Calculated properties

Sc2Mg [Cmcm] by SevenNet-l3i5 (machine-learned potential) => average volume per atom 23.9 Å^3/atom
rhombohedral rubidium indium bismuth iodide Rb2InBiI6 [R-3, no. 148], (11-20) biaxial strain, ε = -1.2% by HISS+SOC (remark: doubtful: the gap is so narrow that the bands may be crossed or inverted) => theoretical direct band gap 0.098 eV
CoGe2 [Cmce] by DFT-r2SCAN (remark: without LO-TO splitting) => ω_max(Γ) 294 cm-1
CoCuAl4 [R-3m] by DFT-PBEsol => wavenumber of the lowest-lying optical phonon at the Brillouin zone centre (negative if imaginary) 116.4 cm-1, basal-plane resistivity due to electron-phonon scattering at 300 K 8.063 μΩ·cm, c-axis electron-phonon resistivity at 300 K 11.40 μΩ·cm, electron-phonon coupling parameter 0.311, electron mean free path λ (300 K) 11.55 nm